Simulation summary

Compound & Space group & System & Method & Remark & Equilibrium E$_a$ for C-vacancy-assisted diffusion from the ground-state site, Zr-rich [eV] & Equilibrium activation energy Q for diffusion via C vacancies in the C-rich limit, measured from its lowest-energy site [eV] \\
\hline
ZrC & Fm-3m & dissolved Ge, rich limits set by the pure elements or spontaneous vacancies, ignoring other compounds & r2SCAN meta-GGA & this method missed its lab check & 2.92 & 4.07 \\